Task: estimate the r2SCAN+D3(BJ) result for a neutral native Se interstitial in AlSe (aluminium monoselenide) [C2/m, monoclinic] (cell size N$_{atoms}$ = 36).
Answer: calculated widest gap near the Fermi level 2.004 eV and calculated gap between filled and empty levels 2.004 eV

Task: estimate the PBE0 result for a Pb dopant on a Ga site (site 2 of 2) in Lu$_{3}$GaO$_{6}$ [R$\bar{3}$, rhombohedral] (substituted fraction x = 1/4) (remark: doubtful).
Answer: calculated widest gap near the Fermi level 2.343 eV